DFT results

transition-state theory on r2SCAN+rVV10 run on clean Cu(111), reaction Si(NCO)4 → Si(NCO)3* + NCO* at a full inhibitor layer of aniline (bound by aniline → C6H6N* + ½ H2; 5.4 per nm²), less one molecule per cell,, lateral cell area 1.48 nm², under 10 Pa of gas (remark: not checked against measurements; a higher saddle may lie on the way; a surface atom is drawn up, over an unknown barrier; an unconfirmed saddle; with estimated vibrations) finished: log10 of the pre-exponential factor for the reaction from the adsorbed state in s⁻¹ at 250 °C = 11.8, common logarithm of the forward reaction rate coefficient (per second, from the adsorbed state) at 250 °C = -14.5
transition-state theory on r2SCAN+rVV10 run on clean Ru(0001), reaction [C2H5S]* + Hf(NMe2)4 → NMe2* + [C2H5S]Hf(NMe2)3 (Hf(NMe2)4 = tetrakis(dimethylamido)hafnium) at a full inhibitor layer of diethyl disulfide (bound by Et2S2 → 2 C2H5S*; 2.5 per nm²), less one molecule per cell,, lateral cell area 1.57 nm², under 10 Pa of gas (remark: not checked against measurements; an unconfirmed saddle; with estimated vibrations) finished: log10 of the pre-exponential factor for the reaction from the adsorbed state in s⁻¹ at 250 °C = 13.1, common logarithm of the forward reaction rate coefficient (per second, from the adsorbed state) at 250 °C = 2.1